Simulation summary

cubic Mo3Si (Pm-3n), unsupported (110) film with a thickness of 1.12 nm, made, 13 atomic layers, both faces Si-terminated by RPBE on rescaled r²SCAN geometries (remark: not checked against measurements) => excess energy over the bulk crystal (0 K, surplus atoms referred to diamond Si) 0.237 eV/atom, excess energy per nominal surface area (0 K, surplus atoms referred to diamond Si) 1.44 J/m²